Calculations on gaseous Ru(EtCp)(CO)2 (name: dicarbonyl(ethylcyclopentadienyl)ruthenium) with binary-encounter-Bethe (BEB) theory on G0W0 levels//ωB97X-D3(BJ) (remark: not checked against measurements) yield a total electron ionization (EI) cross-section maximum of 29.9 Å² and an electron kinetic energy at the ionisation cross-section peak (E_peak) of 77 eV.
With binary-encounter-Bethe (BEB) theory on G0W0 levels//ωB97X-D3(BJ), we obtain for gaseous CdH2 (name: cadmium dihydride) (remark: this method missed its lab check) a total electron ionization (EI) cross-section maximum of 5.55 Å².